According to HSE06 on r2SCAN geometries, an H atom (neighbours Zn at 1.69 Å (which has 4 O), Zn at 1.71 Å (3 O), Zn at 2.15 Å (4 O); nearest O at 2.67 and 2.73 Å) at an O vacancy holding one H (charge +1; as H on metal; the missing O was bonded to 1 In and 3 Zn; nearest metals Zn at 1.7 Å, Zn at 2.0 Å, Zn at 2.3 Å, In at 2.8 Å and In at 3.1 Å) in In-Zn-O in the amorphous phase (In:Zn at. ratio 1:2) (remark: such values missed their lab check, which had only other elements; a learned potential made the glass; includes a lasting rearrangement of the glass; the sign means little, as η is near 1) has a C_Q (e²qQ/h) of ²H of -0.045 MHz and an electric field gradient asymmetry parameter of 0.92.

At the HSE06 + transition-state theory with a kT/h prefactor level, ordinary Hf–O bond in the vicinity of the interface of amorphous HfO2 on amorphous SiO2 (0.9 Å into the amorphous HfO2 from interface 2, total charge 0, reaction: Hf-O + H2 → Hf-H + H-O) (remark: one path at one site in one model; the bonds that change differ from those named; not checked against measurements) shows a log10 of the forward rate constant (s⁻¹) from the ZPE-corrected barrier at 125 °C of -4.1, a log10 of the forward rate constant (s⁻¹) from the ZPE-corrected barrier at 400 °C of 3.1, a log10 of the ZPE-corrected reverse rate constant in s⁻¹ at 125 °C of 6.8 and a log10 of the ZPE-corrected reverse rate constant in s⁻¹ at 400 °C of 9.5.

At the DFT-r2SCAN level, an O atom (bonded to 3 In and 1 Ga; to 2 In and 1 Ga without the defect; 2.97 Å from the defect) at interstitial H (charge -1; as a hydroxyl; nearest metals Ga at 2.6 Å, In at 2.7 Å, In at 2.9 Å, In at 2.9 Å and Ga at 2.9 Å) in In-Ga-O in the amorphous phase (In:Ga at. ratio 1:1) (remark: not checked against measurements; a learned potential made the glass; metals trap two of the electrons, and in HSE06 such forms are almost never as stable as charge +1; without the cell's charged background, about 0.2 eV higher per unit of positive charge; with the core hole its sign may differ) shows an initial-state contribution to the O 1s binding energy shift from the average over O atoms in the defect-free film of -0.12 eV and an initial-state O 1s core-level binding energy shift relative to the same atom in the defect-free structure of -0.08 eV.

At the harmonic transition-state theory on RPBE//rev-vdW-DF2 level, the reaction AlH(CH3)2* → AlH(CH3)* + CH3* on Al-terminated θ-CuAl2(001) precovered with 2.2 dmap per nm² (1.83 nm² cell, dmap: 1-dimethylamino-2-propoxide) (remark: the layer rearranges into a higher form than its reference, and a lower one may exist; the surface itself rearranges) shows a log10 of the rate constant of the forward reaction in s⁻¹ at 200 °C of -1.6, a log10 of the rate constant of the forward reaction in s⁻¹ at 300 °C of 1.0 and a log10 of the rate constant of the forward reaction in s⁻¹ at 400 °C of 2.8.

According to DD-r2SCAN, the Fe_Zr defect in monoclinic zirconia (P21/c, no. 14) (μ_tot(q = 0) = 4 μB, μ_tot(q = -1) = 5 μB) (remark: the spin is unsure; the host also self-traps holes; such barriers missed their lab check, and real ones can be far lower) has a Marcus barrier for valence-band hole capture by the -1 charge state of 0.00 eV.

At the r2SCAN+rVV10 level, the band of the symmetric Mo-C stretch of CH2 bonded to C and three Mo (mixed with the skeletal bend at Mo bonded to C and 10 Mo; one mode per cell) at the reacting site after the step Et* → CH2=CH2* + H* (earlier: Et is adsorbed alone) on Mo(110) with no preadsorbed species (1.1 nm² surface cell) (remark: the product may have lower forms) shows a d_avg of the bonds involved in the stretching mode of 2.394 Å, a Cartesian force constant of the bonded pair projected onto the bond axis of 2.7 eV/Å² and a band composition (share of the assigned motion) of 41 %.

According to binary-encounter-Bethe (BEB) theory on G0W0 levels//ωB97X-D3(BJ), gaseous ClO3F (name: fluorotrioxochlorine) (remark: not checked against measurements) has a total ionization cross section at an incident electron energy of 200 eV of 6.81 Å², a total ionization cross section at an incident electron energy of 500 eV of 4.43 Å² and a total ionization cross section at an incident electron energy of 1000 eV of 2.80 Å².

According to binary-encounter-Bethe (BEB) theory on G0W0 levels//ωB97X-D3(BJ), gaseous TiCp(OMe)2 (name: (cyclopentadienyl)dimethoxotitanium) (remark: not checked against measurements) has a total ionization cross section at an incident electron energy of 8 eV of 0.0874 Å², a total ionization cross section at an incident electron energy of 10 eV of 0.522 Å², a total ionization cross section at an incident electron energy of 12 eV of 1.87 Å², a total ionization cross section at an incident electron energy of 15 eV of 4.35 Å², a total ionization cross section at an incident electron energy of 20 eV of 9.79 Å² and a total ionization cross section at an incident electron energy of 30 eV of 17.7 Å².

At the harmonic transition-state theory on rev-vdW-DF2 level, the splitting of surface-bound HCOOH into surface-bound COOH and H on the iridium (111) surface already carrying 1.9 ethylcyclopentadienyl ligands per square nanometer (supercell area of 1.61 nm²) (remark: this method missed its lab check on clean surfaces' barriers) shows a log10 of the rate constant of the forward reaction in s⁻¹ at 200 °C of 5.6, a log10 of the rate constant of the forward reaction in s⁻¹ at 300 °C of 6.5, a log10 of the rate constant of the forward reaction in s⁻¹ at 400 °C of 7.1 and a log10 of the site-normalized backward rate constant in s⁻¹ at unit coverages, 300 °C of 1.9.

At the rev-vdW-DF2//r2SCAN+rVV10 level, the etch step *Al + *OH + HF(g) + HF(g) → *Al-F + HF(g) + H2O(g) (HF turning OH into H2O, with a second HF as the proton's relay) on hydroxylated α-Al2O3(0001), with 15.3 bridging OH per nm² (1.37 nm² cell) (remark: not checked against measurements; a barrierless path may exist; a better way to the gas may need less; a higher saddle may lie on the way; a lower path may exist; a surface atom is also pulled from its site; the saddle covers only a later part of the step) shows an overall energy barrier, desorption included (largest energy rise from any state to any later state) of 2.98 eV.

According to HSE06-D3(BJ)//r2SCAN+rVV10, the reaction O-WF5* + H2S → O-WF4(SH)* + HF (co-reactant's ligand exchange; following O-H* + WF6 → O-WF5* + HF; the grafted W is bonded to one O of the surface) on α-cristobalite SiO2(101) with a single-silanol surface concentration of 4.9 × 10¹⁴ cm⁻² (cell area 1.63 nm²) has a calculated gap between the highest occupied and lowest unoccupied levels of the unreacted thin slab (surface states included) of 4.51 eV, an energy of the slab's highest occupied state with respect to vacuum prior to reaction of -9.41 eV, an E_LUMO of the slab vs. vacuum (before the step) of -4.90 eV, a calculated band gap of the thin slab at the transition state (surface states included) of 3.79 eV, a calculated electronic gap of the thin slab model with its surface states following the reaction and release of any volatile product of 3.37 eV and a top of the slab's occupied states referenced to vacuum after the step once any gaseous product has left of -8.38 eV.

According to r2SCAN+rVV10, HfO2 in the antipolar Pbca structure, dual-substituted on the cation sublattice with 6.25% Si and 6.25% Sn (fully relaxed Hf28Si2Sn2O64 supercell, one special quasi-random structure) has an ECN of O of 3.2 and an average bond length of O of 2.086 Å.

According to DFT-r2SCAN, a freestanding 0.45 nm (10-11) film of titanium (Ti) (P63/mmc, no. 194) (4 atomic layers thick, outermost Ti layer on each side 0.37 Å from the subsurface layer before relaxation) (remark: magnetic here, unlike the bulk, perhaps spuriously) has a relaxed interlayer spacing d_1,2 (layers numbered from the top) of 0.002 Å, a relaxed interlayer spacing d_2,3 (layers numbered from the top) of 1.991 Å and a relaxed interlayer spacing d_3,4 (layers numbered from the top) of 0.001 Å.

At the r2SCAN on HSE06 geometries level, a nearest-neighbor Al_Sn–Al_Sn pair in rutile tin dioxide (P42/mnm, no. 136) (charge -1, spin 1/2, about Cs symmetry, nucleus: Sn with 6 O at 2.04 to 2.21 Å, 2.21 Å from the atom with the most spin) shows a net spin within the atom's Voronoi cell of -0.007 electrons.

At the harmonic transition-state theory on RPBE//rev-vdW-DF2 level, the reaction Ru(cymene)(chd)* → Ru(chd)* + cymene* on Ru(10-15) precovered with 11.8 H per nm² (1.69 nm² cell, chd: 1,3-cyclohexadiene, cymene: p-cymene) (remark: an adsorbate's ring lies on the surface, and has nearly left its metal; an adsorbed state may be short-lived; it may split as it lands; the barrier may be far too high, as the path may not begin at the reactant's lowest pose; the barrier may be far too high, as the top wasn't joined to the reactant; no saddle, as the path falls straight to the products; may be too fast, as any rise to the separated fragments isn't counted; the reactant is unbound in this method, so this means little) shows a log10 of the rate constant of the forward reaction in s⁻¹ at 200 °C of 11.0, a log10 of the rate constant of the forward reaction in s⁻¹ at 300 °C of 11.4 and a log10 of the rate constant of the forward reaction in s⁻¹ at 400 °C of 11.6.

According to PBEsol on HSE06 geometries, a nearest-neighbor N_O–Zn_In pair in bixbyite indium oxide (Ia-3, no. 206) (charge +2, spin 1, on the In site with 6 O at a mean 2.19 Å, about C1 symmetry, nucleus: Zn with 4 O at 1.98 to 2.10 Å and 1 N at 2.21 Å, part of the defect, 2.21 Å from the atom with the most spin) has a zinc-67 nuclear quadrupole coupling constant (NQCC) of 40.2 MHz and a net spin within the atom's Voronoi cell of 0.040 electrons.

According to transition-state theory on r2SCAN+rVV10, the reaction Zr-O + H2 → Zr-H + H-O of one molecule with one Zr-O bond in amorphous phase of Zr2Al2O7 (for one 2.12 Å bond chosen for a low-energy transition state, attacked Zr bonded to 6 O, leaving O bonded to 2 Al and 1 Zr at 108° and 130° to that bond) (remark: not checked against measurements; a learned potential made the glass; rough, as the saddle's unstable mode wasn't resolved; the attacked bond doesn't fully break; no tunnelling or back reaction) has a decadic logarithm of the kinetic prefactor in s⁻¹ with the zero-point vibrational term at 25 °C of 14.0, a decadic logarithm of the kinetic prefactor in s⁻¹ with the zero-point vibrational term at 400 °C of 13.2 and a decadic logarithm of the kinetic prefactor in s⁻¹ with the zero-point vibrational term at 900 °C of 13.0.

According to DD-PBE0 on HSE06 geometries, a nearest-neighbor Zn_Al–Zr_Al pair in 2H-aluminum nitride (charge +1, spin 1/2, about Cs symmetry, nucleus: Al with 4 N at 1.87 to 1.90 Å, 1.9 Å from the atom with the most spin) (remark: the isotropic part lacks core polarization) has a ²⁷Al isotropic hyperfine coupling constant of -24.2 MHz and a ²⁷Al anisotropic hyperfine constant b (A∥ = a + 2b) of 1.06 MHz.

According to r2SCAN+rVV10, single Nb atom on freestanding monolayer 1H-MoS2 with a top-and-bottom S pair both substituted by O (where the adatom comes to rest) (remark: this method missed its lab check) has an absolute out-of-plane displacement from the sheet mid-plane of 2.26 Å.

According to LC-ωPBE-D3(BJ)/SMD//B3LYP-D4, the aqueous oxidation of the SiH2-Si back bond at an edge site of an H-capped Si10 cluster modelling silicon (100), by H2O2 with HF (1 mol dm⁻³ preassociated etchant, 3 further water molecules treated explicitly, oxidation in one elementary step) (remark: this method missed its lab check) has a maximum Gibbs energy rise from the reactants or any minimum to a later transition state at 25 °C of 142.2 kJ mol⁻¹ and a log10 of the Eyring rate constant per bond (s⁻¹) at 25 °C and 1 M preassociated etchant of -12.1.

According to DFT-r2SCAN, an O atom (bonded to 1 In, 1 Ga and 2 Zn; 2.55 Å from the defect) at an O vacancy (charge +2; the missing O was bonded to 2 Ga and 2 Zn; nearest metals Ga at 2.1 Å, Zn at 2.2 Å, Zn at 2.3 Å, Ga at 2.4 Å and In at 3.4 Å) in a-InGaZnO4 model prepared by cooling at 3 K/ps (remark: such values missed their lab check; a learned potential made the glass) has a C_Q(¹⁷O) of -3.70 MHz and an electric field gradient asymmetry parameter of 0.80.

At the RPBE + transition-state theory with a kT/h prefactor level, a Ge dangling bond (backed by two Si and one Ge) near the interface of SiO2 on relaxed Si0.5Ge0.5(001) (1.4 Å into the Si0.5Ge0.5 from interface 1, total charge 0, reaction: Ge-Cl + H2O → Ge-OH + HCl) (remark: one path at one site in one model; an end point may not be fully relaxed; more than one step, with one saddle converged; not checked against measurements) shows a log10 of the forward rate constant (s⁻¹) from the ZPE-corrected barrier at 125 °C of 3.5 and a log10 of the forward rate constant (s⁻¹) from the ZPE-corrected barrier at 400 °C of 7.6.

According to PBEsol on rescaled r2SCAN geometries, an additional Br atom in a-Ta2N (in one cell, at the highest saddle of the easiest endless path, with nearby atoms Ta 2.47, Ta 2.51, Ta 2.52, Ta 2.56, Ta 2.58, Ta 2.76 Å away, without zero-point energy) (remark: not checked against measurements; for H in metallic glasses such barriers are mostly above the measured ones; a learned potential made the glass) has an activation energy for permeation per atom relative to Br2 gas of 4.03 eV.

At the HISS level, vacant O site near the boundary between non-crystalline ZrO2 and non-crystalline SiO2 (at a depth of 0.3 Å in amorphous ZrO2 from interface 1) (remark: one site in one model; a metastable level in HSE06; a lower structure may be missing; the same calculation in HSE06 missed its lab check) shows a Fermi level above the amorphous ZrO2 VBM at which charge states +2 and +1 have equal formation energy of 4.64 eV.

At the PBEsol ΔSCF on r2SCAN+rVV10 geometries level, a C atom (bonded to 3 H and C) of intact adsorbed EtCOOH on clean (-111)-oriented monoclinic HfO2 surface (at a coverage of 0.76/nm²) (remark: not checked against measurements; at best metastable, as a reacted form is lower; a bond of the surface opens) shows a C 1s core-level shift relative to C bonded to 3 H and C in gas-phase EtCOOH of -1.11 eV.

At the r2SCAN ΔSCF on HSE06 geometries level, a Si atom (bonded to 2 O at 1.65 to 1.68 Å, 1 N at 1.79 Å and 1 Si at 2.43 Å; 2.1 Å from the defect's centre; 1.5 Å into the amorphous Si4O5N2 from the interface) at an O vacancy with added H (charge +1; 0.1 Å into the Si from the interface) in a stack of Si4O5N2 on Si(001) (remark: atoms' shifts narrowly missed their lab check; one small model of the interface; the frozen core made Si's shifts 12% too large in test molecules) shows a Si 2p binding energy shift with respect to the same atom without the defect of -0.40 eV.

At the DFT-r2SCAN level, a nearest-neighbor Na_Cu–H_i pair in cuprite (cuprous oxide) (defect charge of +1) shows a QTAIM charge of a single O atom 1.5 Å away from the defect centre of -1.25 e, a QTAIM charge of a single O atom 2.0 Å away from the defect centre of -1.13 e, a QTAIM charge of a single Cu atom 2.7 Å away from the defect centre of 0.53 e, a QTAIM charge of a single Cu atom 2.8 Å away from the defect centre of 0.55 e, a mean QTAIM charge q(Cu) of 2 atoms 3.1 Å from the centre of the defect of 0.54 e and a QTAIM charge of a single O atom 3.1 Å away from the defect centre of -1.14 e.

According to PBEsol on r2SCAN+rVV10 geometries, an MFM capacitor at V = 0 (film: Pca21 Hf0.5Zr0.5O2 (001), both electrodes: TiN (111) with Ti termination) (8 cation planes thick, ordered alloy, rock-salt TiN strained to fit the film, abrupt single-domain model, polarization counted from cubic fluorite, with Ta in place of all the outermost cations and 1/2 O added for each outermost cation at its top interface, at the top electrode) (remark: the same calculation in r2SCAN+rVV10 missed its lab check; includes any change in the interface's bonding) has a Φn(P away from electrode) − Φn(P toward electrode) of 0.16 eV.

According to r2SCAN with half a core hole, an O atom (neighbours Zn at 1.86 Å (which has 2 O), Zn at 1.90 Å (4 O), Zn at 2.05 Å (4 O), Zn at 2.10 Å (4 O); 2.67 Å from the defect) at an O vacancy (charge 0; the missing O was bonded to 1 Ga and 3 Zn; nearest metals Zn at 1.4 Å, Ga at 1.7 Å, Zn at 2.5 Å, Zn at 2.7 Å and Zn at 2.8 Å) in amorphous Ga-Zn oxide (Ga:Zn = 1:2) (1 eV broadening, energy scale calibrated to ZnO's measured peak) (remark: such values missed their lab check; a learned potential made the glass) has an O K-edge onset energy (σ = 0.25 Mb) of 531.74 eV, an intensity-weighted mean energy of the O K-edge absorption (528–548 eV) of 538.89 eV, a photon energy of the 1st of 2 absorption maxima at the oxygen K edge of 534.6 eV and an energy of the 2nd of 2 peaks in the O K-edge XANES of 536.7 eV.

According to DFT-r2SCAN, an O atom (bonded to 4 In; 2.85 Å from the defect) at an O vacancy holding one H (charge +1; as H on metal; the missing O was bonded to 2 In and 1 Ga; nearest metals In at 1.8 Å, In at 2.2 Å, Ga at 2.8 Å, In at 3.2 Å and In at 3.6 Å) in amorphous indium gallium zinc oxide with an atomic ratio of In:Ga:Zn = 10:1:1 (remark: such values missed their lab check; a learned potential made the glass) has a C_Q(¹⁷O) of -2.26 MHz and an electric field gradient asymmetry parameter of 0.74.

According to PBE0-D3(BJ)//ωB97X-D3(BJ), the homogeneous gas-phase protolytic reaction between Ta(CH3)3(OH)Cl and H2O producing Ta(CH3)3(OH)2 and HCl (remark: the same calculation in ωB97M-V missed its lab check on activation energies) has an enthalpic barrier at 298 K from infinitely separated reactants along the singlet reaction path of 26.8 kJ mol⁻¹.

According to HSE06-D3(BJ)//r2SCAN+rVV10, the reaction C2H5* → C2H5(g) (desorption of a radical) at a surface Ga atom on otherwise adsorbate-free GaP(110) surface (with a bare neighbouring P atom, 1.25 nm² surface cell) (remark: not checked against measurements) has a desorption energy (E_des) of 1.16 eV.